First-principles data

1. Fe adatom on bare TaC(100): rev-vdW-DF2 (remark: the same calculation in r2SCAN+rVV10 missed its lab check on metal adatoms) E_ads (vs. isolated atom, negative = bound) -3.268 eV
2. individual Pt adatom on Pt(111) with a 25% monolayer coverage of S: RPBE (remark: the same calculation in r2SCAN+rVV10 missed its lab check on metal adatoms; the added element's arrangement is assumed) E_ads (vs. isolated atom, negative = bound) -3.394 eV